Simulation summary

## PtAu2Zn [I-4m2], neutral Au vacancy defect (site 1 of 2), 32-atom cell, from the pure elements
GGA-PBEsol results
formation enthalpy: 1.04 eV

## Zr3Ge [P1], neutral Zr-on-Ge antisite defect, 32-atom cell, Zr-rich
AM05 results
remark: doubtful: it includes the strain energy of another functional's geometry
formation enthalpy: 0.79 eV